Simulation summary

Formula, Case, Functional, Remark, Result
clean Mo(110) surface, "reaction InCp → In* + C5H5* (InCp = (cyclopentadienyl)indium) at a full inhibitor layer of aniline (bound by aniline → C6H6N* + ½ H2; 2.6 per nm²), less one molecule per cell,, 1.54 nm² periodic slab, gas held at 10 Pa", transition-state theory on r²SCAN+rVV10, "not checked against measurements; the product can fall back, so it assumes a further step that takes 1 s; with estimated vibrations", "log₁₀ of the net reaction rate per surface site (s⁻¹) at 150 °C, side reactions ignored 2.5; log₁₀ of the net reaction rate per surface site (s⁻¹) at 250 °C, side reactions ignored 2.0; log₁₀ of the net reaction rate per surface site (s⁻¹) at 350 °C, side reactions ignored 1.7"
amorphous HfO₂ surface bearing 6.7 OH groups per nm², "reaction Hf(NMe2)4 → HfC8H24N4(H)* (in which the surface's O-H bond parts, with what it took from the surface in brackets; Hf(NMe2)4 = tetrakis(dimethylamido)hafnium) at a full inhibitor layer of (3-aminopropyl)triethoxysilane (bound by APTES + H* → SiC7H18NO2* + C2H6O; 1.7 per nm²), less one molecule per cell,, 1.19 nm² periodic slab, gas held at 10 Pa", transition-state theory on rev-vdW-DF2//r²SCAN+rVV10, "not checked against measurements; from a constrained structure, not a true saddle; one patch of a glass that a learned potential made; the product can fall back, so it assumes a further step that takes 1 s; the reference layer relaxed to a lower form; with estimated vibrations", "log₁₀ of the net reaction rate per surface site (s⁻¹) at 150 °C, side reactions ignored 1.0; log₁₀ of the net reaction rate per surface site (s⁻¹) at 250 °C, side reactions ignored -3.2; log₁₀ of the net reaction rate per surface site (s⁻¹) at 350 °C, side reactions ignored -6.0"
"hydroxylated hexagonal La2O3(0001), with 10.0 OH per nm²", "reaction Ru(tmm)(CO)3 → Ru(tmm)(CO)2* + CO (Ru(tmm)(CO)3 = tricarbonyl(trimethylenemethane)ruthenium), 1.20 nm² cell, gas at 10 Pa", transition-state theory on HSE06-D3(BJ)//r²SCAN+rVV10, "r2SCAN+rVV10 missed its lab check on sticking probabilities; a lower path may exist; includes a rearrangement of the surface; other bonds change too; the slab has a lower form; the surface has many forms, and lower ones may exist; with estimated vibrations", "log₁₀ of the net reaction rate per surface site (s⁻¹) at 150 °C, side reactions ignored -9.8; log₁₀ of the net reaction rate per surface site (s⁻¹) at 250 °C, side reactions ignored -8.2; log₁₀ of the net reaction rate per surface site (s⁻¹) at 350 °C, side reactions ignored -7.1; log₁₀ of the net reaction rate per surface site (s⁻¹) at 450 °C, side reactions ignored -6.2"
amorphous SiO₂ surface bearing 4.1 OH groups per nm², "reaction O-[C3H9Si]* + Ni(dmap)2 → O-Ni(dmap)* + [C3H9Si]dmap (Ni(dmap)2 = bis(1-dimethylamino-2-propoxo)nickel) at a full inhibitor layer of (dimethylamino)trimethylsilane (bound by SiMe3(NMe2) + H* → SiC3H9* + C2H7N; 2.8 per nm²), 1.45 nm² periodic slab, gas held at 10 Pa", transition-state theory on ωB97M-V//r²SCAN+rVV10, not checked against measurements; a higher saddle may lie on the way; crowded by its periodic images; one patch of a glass that a learned potential made; the slab has a lower form; with estimated vibrations, "log₁₀ of the net reaction rate per surface site (s⁻¹) at 150 °C, side reactions ignored -24.4; log₁₀ of the net reaction rate per surface site (s⁻¹) at 250 °C, side reactions ignored -20.7; log₁₀ of the net reaction rate per surface site (s⁻¹) at 350 °C, side reactions ignored -18.3"
clean Rh(111) surface, "reaction HfCl4 → HfCl3* + Cl* at a full inhibitor layer of butanethiol (bound by BuSH → C4H9S* + ½ H2; 7.0 per nm²), 0.99 nm² periodic slab, gas held at 10 Pa", transition-state theory on r²SCAN+rVV10, "not checked against measurements; a surface atom is drawn up, over an unknown barrier; from a constrained structure, not a true saddle; r2SCAN+rVV10's magnetism here may be an artefact; the final products' energy is unknown; the top may be a constrained point on the way into the layer; with estimated vibrations", "log₁₀ of the net reaction rate per surface site (s⁻¹) at 150 °C, side reactions ignored -64.6; log₁₀ of the net reaction rate per surface site (s⁻¹) at 250 °C, side reactions ignored -52.4; log₁₀ of the net reaction rate per surface site (s⁻¹) at 350 °C, side reactions ignored -44.0"
bare W(110), "reaction ZrCp(NMe2)3 → C11H22N3Zr* + H* (by C-H scission; ZrCp(NMe2)3 = (cyclopentadienyl)tris(dimethylamido)zirconium) at a full inhibitor layer of butanethiol (bound by BuSH → C4H9S* + ½ H2; 6.1 per nm²), less one molecule per cell,, 1.48 nm² cell, gas at 10 Pa", transition-state theory on optB88-vdW//r²SCAN+rVV10, "not checked against measurements; from a constrained structure, not a true saddle; the final products' energy is unknown; the reference layer relaxed to a lower form; with estimated vibrations", "log₁₀ of the net reaction rate per surface site (s⁻¹) at 150 °C, side reactions ignored -57.8; log₁₀ of the net reaction rate per surface site (s⁻¹) at 250 °C, side reactions ignored -48.2; log₁₀ of the net reaction rate per surface site (s⁻¹) at 350 °C, side reactions ignored -41.6"
bare CoSi₂(111) slab with a Si-Co-Si top trilayer, "reaction [C6H6N]* + MoCl5 → Cl* + [C6H6N]MoCl4 at a full inhibitor layer of aniline (bound by aniline → C6H6N* + H*; 3.6 per nm²), less one molecule per cell,, 1.10 nm² periodic slab, gas held at 10 Pa", transition-state theory on optB88-vdW//r²SCAN+rVV10, "not checked against measurements; from a constrained structure, not a true saddle; with estimated vibrations", "log₁₀ of the net reaction rate per surface site (s⁻¹) at 250 °C, side reactions ignored 1.8; log₁₀ of the net reaction rate per surface site (s⁻¹) at 400 °C, side reactions ignored 4.1; log₁₀ of the net reaction rate per surface site (s⁻¹) at 550 °C, side reactions ignored 4.0"
"amorphous Si₃N₄, surface groups: 4.3 NH₂/nm² + 4.3 NH/nm²", "reaction N-H* + HfCl4 → N-HfCl3* + HCl at a full inhibitor layer of phenol (bound by phenol → C6H5O* + H*; 1.7 per nm²), 1.16 nm² periodic slab, gas held at 10 Pa", transition-state theory on optB88-vdW//r²SCAN+rVV10, not checked against measurements; its edge-sharing tetrahedra may be unusually reactive; one patch of a glass that a learned potential made; the slab has a lower form; with estimated vibrations, "log₁₀ of the net reaction rate per surface site (s⁻¹) at 150 °C, side reactions ignored 4.1; log₁₀ of the net reaction rate per surface site (s⁻¹) at 250 °C, side reactions ignored 4.1; log₁₀ of the net reaction rate per surface site (s⁻¹) at 350 °C, side reactions ignored 4.1"
"Si(110), with one H on each top Si atom", "reaction Si-H* + HfCp(NMe2)3 → Si-Hf(C5H5)(NMe2)2* + HNMe2 (HfCp(NMe2)3 = (cyclopentadienyl)tris(dimethylamido)hafnium), 1.25 nm² cell, gas at 10 Pa", transition-state theory on rev-vdW-DF2//r²SCAN+rVV10, this method missed its lab check on sticking probabilities; a higher saddle may lie on the way, "log₁₀ of the net reaction rate per surface site (s⁻¹) at 150 °C, side reactions ignored -4.4; log₁₀ of the net reaction rate per surface site (s⁻¹) at 250 °C, side reactions ignored -4.1; log₁₀ of the net reaction rate per surface site (s⁻¹) at 350 °C, side reactions ignored -3.9; log₁₀ of the net reaction rate per surface site (s⁻¹) at 450 °C, side reactions ignored -3.7"
clean Cu(111) surface, "reaction RuO4 → RuO3* + O* at a full inhibitor layer of butyltrihydroxysilane (bound by Si(nBu)(OH)3 → SiC4H11O3* + ½ H2; 5.4 per nm²), 1.48 nm² periodic slab, gas held at 10 Pa", transition-state theory on rev-vdW-DF2//r²SCAN+rVV10, "not checked against measurements; a higher saddle may lie on the way; from a constrained structure, not a true saddle; the inhibitors move aside, over an unknown barrier; the product can fall back, so it assumes a further step that takes 1 s; the reference layer relaxed to a lower form; with estimated vibrations", "log₁₀ of the net reaction rate per surface site (s⁻¹) at 150 °C, side reactions ignored -44.3; log₁₀ of the net reaction rate per surface site (s⁻¹) at 250 °C, side reactions ignored -38.2; log₁₀ of the net reaction rate per surface site (s⁻¹) at 350 °C, side reactions ignored -34.0"
"amorphous MoO3 with 4.1 OH per nm² (a model of molybdenum's native oxide), carrying the product of Ru(chd)(CO)3 → Ru(chd)(CO)2* + CO", "reaction Ru(chd)(CO)2* + H2 → Ru(chd)(CO)(H2)* + CO, 1.46 nm² periodic slab, gas held at 10 Pa", transition-state theory on r²SCAN+rVV10, "not checked against measurements; an approximate top, which may be no true saddle; one patch of a glass that a learned potential made; the precursor's own reaction is doubtful; with estimated vibrations", "log₁₀ of the net reaction rate per surface site (s⁻¹) at 150 °C, side reactions ignored -14.2; log₁₀ of the net reaction rate per surface site (s⁻¹) at 250 °C, side reactions ignored -11.0; log₁₀ of the net reaction rate per surface site (s⁻¹) at 350 °C, side reactions ignored -8.8; log₁₀ of the net reaction rate per surface site (s⁻¹) at 450 °C, side reactions ignored -7.2"
bare TiN(100), "reaction MoCl5 → MoCl4* + Cl* at a full inhibitor layer of acetone (bound by acetone → C3H5O* + ½ H2; 3.4 per nm²), less one molecule per cell,, 1.78 nm² cell, gas at 10 Pa", transition-state theory on rev-vdW-DF2//r²SCAN+rVV10, "not checked against measurements; from a constrained structure, not a true saddle; the product can fall back, so it assumes a further step that takes 1 s; with estimated vibrations", "log₁₀ of the net reaction rate per surface site (s⁻¹) at 250 °C, side reactions ignored -5.9; log₁₀ of the net reaction rate per surface site (s⁻¹) at 400 °C, side reactions ignored -4.4; log₁₀ of the net reaction rate per surface site (s⁻¹) at 550 °C, side reactions ignored -3.5"
bare Ru(0001), "reaction [C8H17S]* + HfCl4 → Cl* + [C8H17S]HfCl3 at a full inhibitor layer of 1-octanethiol (bound by OctSH → C8H17S* + ½ H2; 5.7 per nm²), less one molecule per cell,, 1.57 nm² cell, gas at 10 Pa", transition-state theory on rev-vdW-DF2//r²SCAN+rVV10, "not checked against measurements; from a constrained structure, not a true saddle; the products lie above the transition state; the reference layer relaxed to a lower form; the top may be a constrained point on the way into the layer; with estimated vibrations", "log₁₀ of the net reaction rate per surface site (s⁻¹) at 150 °C, side reactions ignored -18.7; log₁₀ of the net reaction rate per surface site (s⁻¹) at 250 °C, side reactions ignored -13.8; log₁₀ of the net reaction rate per surface site (s⁻¹) at 350 °C, side reactions ignored -10.5"
"wz-CoO(0001) with 5.7 bridging OH nm⁻², as a model of the native oxide on cobalt", "reaction Ru(tmm)(CO)3 → C7H5O3Ru* + H* (by C-H scission; Ru(tmm)(CO)3 = tricarbonyl(trimethylenemethane)ruthenium) at a full inhibitor layer of butanethiol (bound by BuSH + OH* → C4H9S* + H2O; 5.7 per nm²), 1.40 nm² periodic slab, gas held at 10 Pa", transition-state theory on HSE06-D3(BJ)//r²SCAN+rVV10, "not checked against measurements; a structure isn't fully relaxed; from a constrained structure, not a true saddle; the final products' energy is unknown; with estimated vibrations", "log₁₀ of the net reaction rate per surface site (s⁻¹) at 150 °C, side reactions ignored -79.2; log₁₀ of the net reaction rate per surface site (s⁻¹) at 250 °C, side reactions ignored -64.2; log₁₀ of the net reaction rate per surface site (s⁻¹) at 350 °C, side reactions ignored -54.0"
"pristine NiSi(010) in the Pnma setting, where b is the smallest lattice parameter", "reaction Ru(EtCp)2 → Ru(EtCp)* + EtCp* (Ru(EtCp)2 = bis(ethylcyclopentadienyl)ruthenium) at a full inhibitor layer of butanethiol (bound by BuSH → C4H9S* + H*; 4.4 per nm²), 1.13 nm² periodic slab, gas held at 10 Pa", transition-state theory on rev-vdW-DF2//r²SCAN+rVV10, "not checked against measurements; a structure isn't fully relaxed; a surface atom is drawn up, over an unknown barrier; from a constrained structure, not a true saddle; other bonds change too; the final products' energy is unknown; the inhibitors move aside, over an unknown barrier; the slab has a lower form; with estimated vibrations", "log₁₀ of the net reaction rate per surface site (s⁻¹) at 150 °C, side reactions ignored -69.6; log₁₀ of the net reaction rate per surface site (s⁻¹) at 250 °C, side reactions ignored -56.6; log₁₀ of the net reaction rate per surface site (s⁻¹) at 350 °C, side reactions ignored -47.7"
amorphous Al₂O₃ surface bearing 7.2 OH groups per nm², "reaction [C5H7O2]* + MoCl5 → Cl* + [C5H7O2]MoCl4* at a full inhibitor layer of acetylacetone (enol) (bound by Hacac + OH* → C5H7O2* + H2O; 3.6 per nm²), less one molecule per cell,, 1.11 nm² periodic slab, gas held at 10 Pa", transition-state theory on rev-vdW-DF2//r²SCAN+rVV10, "not checked against measurements; an unconfirmed saddle; one patch of a glass that a learned potential made; the product can fall back, so it assumes a further step that takes 1 s; the slab has a lower form; with estimated vibrations", "log₁₀ of the net reaction rate per surface site (s⁻¹) at 250 °C, side reactions ignored -14.4; log₁₀ of the net reaction rate per surface site (s⁻¹) at 400 °C, side reactions ignored -14.3; log₁₀ of the net reaction rate per surface site (s⁻¹) at 550 °C, side reactions ignored -14.2"
"Si-OH/Ge-H-terminated Si₀.₅Ge₀.₅(100), every dimer having OH on its Si and H on its Ge, on alternate sides of the row", "reaction O-H* + Ru(tmm)(CO)3 → O-Ru(CO)3(tmm·H)* (Ru(tmm)(CO)3 = tricarbonyl(trimethylenemethane)ruthenium) at a full inhibitor layer of (dimethylamino)trimethylsilane (bound by SiMe3(NMe2) + H* → SiC3H9* + C2H7N; 3.3 per nm²), less one molecule per cell,, 1.22 nm² periodic slab, gas held at 10 Pa", transition-state theory on optB88-vdW//r²SCAN+rVV10, "not checked against measurements; one random arrangement of the alloy; the product can fall back, so it assumes a further step that takes 1 s; with estimated vibrations", "log₁₀ of the net reaction rate per surface site (s⁻¹) at 150 °C, side reactions ignored -12.2; log₁₀ of the net reaction rate per surface site (s⁻¹) at 250 °C, side reactions ignored -12.6; log₁₀ of the net reaction rate per surface site (s⁻¹) at 350 °C, side reactions ignored -12.9"
amorphous WO3 with 4.1 OH per nm² (a model of tungsten's native oxide), "reaction O-H* + HfCl4 → O-HfCl3* + HCl at a full inhibitor layer of butylphosphonic acid (bound by BuPO3H2 + OH* → PC4H10O3* + H2O; 1.4 per nm²), less one molecule per cell,, 1.46 nm² cell, gas at 10 Pa", transition-state theory on HSE06-D3(BJ)//r²SCAN+rVV10, not checked against measurements; one patch of a glass that a learned potential made; with estimated vibrations, "log₁₀ of the net reaction rate per surface site (s⁻¹) at 150 °C, side reactions ignored 4.1; log₁₀ of the net reaction rate per surface site (s⁻¹) at 250 °C, side reactions ignored 4.1; log₁₀ of the net reaction rate per surface site (s⁻¹) at 350 °C, side reactions ignored 3.9"
clean Co(0001) surface, "reaction Hf(NMe2)4 → C8H23HfN4* + H* (by C-H scission; Hf(NMe2)4 = tetrakis(dimethylamido)hafnium) at a full inhibitor layer of butanal (bound by butanal → C4H7O* + ½ H2; 6.1 per nm²), 1.47 nm² periodic slab, gas held at 10 Pa", transition-state theory on rev-vdW-DF2//r²SCAN+rVV10, "not checked against measurements; a structure isn't fully relaxed; from a constrained structure, not a true saddle; the final products' energy is unknown; the inhibitors move aside, over an unknown barrier; with estimated vibrations", "log₁₀ of the net reaction rate per surface site (s⁻¹) at 150 °C, side reactions ignored -64.4; log₁₀ of the net reaction rate per surface site (s⁻¹) at 250 °C, side reactions ignored -53.1; log₁₀ of the net reaction rate per surface site (s⁻¹) at 350 °C, side reactions ignored -45.5"
"4H-SiC(0001), with one H on each top Si atom", "reaction Ru(PhEt)(Et-chd) → Ru(PhEt)* + Et-chd (Ru(PhEt)(Et-chd) = (1-ethyl-1,4-cyclohexadiene)(ethylbenzene)ruthenium), 0.98 nm² cell, gas at 10 Pa", transition-state theory on optB88-vdW//r²SCAN+rVV10, r2SCAN+rVV10 missed its lab check on sticking probabilities; a lower path may exist; a structure isn't fully relaxed; crowded by its periodic images; on the hexagonally stacked one of this polytype's two terraces; the saddle may be that of another motion, "log₁₀ of the net reaction rate per surface site (s⁻¹) at 150 °C, side reactions ignored -9.5; log₁₀ of the net reaction rate per surface site (s⁻¹) at 250 °C, side reactions ignored -7.8; log₁₀ of the net reaction rate per surface site (s⁻¹) at 350 °C, side reactions ignored -6.5; log₁₀ of the net reaction rate per surface site (s⁻¹) at 450 °C, side reactions ignored -5.6"
clean TiSi₂(001) with the C54 structure, "reaction C2H5O* + H2 → EtOH + H* at a full inhibitor layer of ethanol (bound by EtOH → C2H5O* + H*; 5.1 per nm²), 1.57 nm² periodic slab, gas held at 10 Pa", transition-state theory on rev-vdW-DF2//r²SCAN+rVV10, r2SCAN+rVV10 missed its lab check on layers' densities and losses; other bonds change too; the loss may only thin the layer; the reference surface relaxed to a lower form; the slab has a lower form; the surface rearranged as it relaxed, "log₁₀ of the net reaction rate per surface site (s⁻¹) at 150 °C, side reactions ignored -10.9; log₁₀ of the net reaction rate per surface site (s⁻¹) at 250 °C, side reactions ignored -7.5; log₁₀ of the net reaction rate per surface site (s⁻¹) at 350 °C, side reactions ignored -5.3; log₁₀ of the net reaction rate per surface site (s⁻¹) at 450 °C, side reactions ignored -3.8"